DFT results

With optB88-vdW//PBE0-D3(BJ), we obtain for the gas-phase reaction NbF4 → NbF3 + F (remark: not checked against measurements; a ground state's spin is unsure) an enthalpy of reaction at 298 K of 586.9 kJ/mol. With r2SCAN-D4//PBE0-D3(BJ), we obtain for the gas-phase reaction Al(EtCp)I2 → AlI2 + EtCp (remark: not checked against measurements) an enthalpy of reaction at 298 K of 295.5 kJ/mol.